Computed values

Calculations on the reaction OH* + OctPO3H2 → C8H18O3P* + H2O (with further changes of bonds; OctPO3H2 = octylphosphonic acid) on a-HfO2 slab with 6.7 surface OH per nm² (in-plane cell area 2.39 nm², pressure of the gas 10 Pa) with transition-state theory on ωB97M-V//r²SCAN+rVV10 (remark: r2SCAN+rVV10 missed its lab check on sticking probabilities; a lower path may exist; no saddle was found; one patch of a glass that a learned potential made; other bonds change too; with estimated vibrations) yield a log10 of the net rate per site in s⁻¹ at 150 °C, ignoring competing reactions of 4.3, a log10 of the net rate per site in s⁻¹ at 250 °C, ignoring competing reactions of 4.2, a log10 of the net rate per site in s⁻¹ at 350 °C, ignoring competing reactions of 4.2 and a log10 of the net rate per site in s⁻¹ at 450 °C, ignoring competing reactions of 4.1.
Calculations on the reaction Ru(acac)2(CO)2 → Ru(acac)(CO)2* + acac* (Ru(acac)2(CO)2 = bis(acetylacetonato)dicarbonylruthenium) at a full inhibitor layer of butanethiol (bound by BuSH → C4H9S* + ½ H2; 6.1 per nm²) on bare Cu(111) (1.48 nm² cell, gas at 10 Pa) with transition-state theory on optB88-vdW//r²SCAN+rVV10 (remark: not checked against measurements; a surface atom is drawn up, over an unknown barrier; from a constrained structure, not a true saddle; its electronic state is in doubt; with estimated vibrations) yield an Arrhenius parameter Ea for the rate constant from the adsorbed state at 250 °C of 2.52 eV, a log10 of the forward rate constant from the adsorbed state (s⁻¹) at 250 °C of -11.5 and a log10 of the reactive sticking probability at 250 °C of -25.2.
With transition-state theory on rev-vdW-DF2//r²SCAN+rVV10, we obtain for the reaction HfCp(NMe2)3 → Hf(C5H5)(NMe2)2* + NMe2* (HfCp(NMe2)3 = (cyclopentadienyl)tris(dimethylamido)hafnium) at a full inhibitor layer of butanethiol (bound by BuSH → C4H9S* + ½ H2; 6.1 per nm²) on W (110), bare (in-plane cell area 1.48 nm², pressure of the gas 10 Pa) (remark: not checked against measurements; from a constrained structure, not a true saddle; the final products' energy is unknown; with estimated vibrations) a log10 of the net rate per site in s⁻¹ at 150 °C, ignoring competing reactions of -117.3, a log10 of the net rate per site in s⁻¹ at 250 °C, ignoring competing reactions of -96.2 and a log10 of the net rate per site in s⁻¹ at 350 °C, ignoring competing reactions of -81.9.
With transition-state theory on HSE06-D3(BJ)//r²SCAN+rVV10, we obtain for the reaction [C4H9S]* + MoO2Cl2 → Cl* + [C4H9S]MoO2Cl at a full inhibitor layer of butanethiol (bound by BuSH + OH* → C4H9S* + H2O; 5.5 per nm²), less one molecule per cell, on hydroxylated wurtzite ZnO(0001), with 5.6 bridging OH per nm² (1.44 nm² cell, gas at 10 Pa) (remark: not checked against measurements; from a constrained structure, not a true saddle; in the adsorbed product the ligand only bridges to the surface; other bonds change too; the polar slab has an unscreened field; the top may be a constrained point on the way into the layer; with estimated vibrations) a log10 of the rate constant of the reverse reaction in s⁻¹ at 400 °C of 5.4.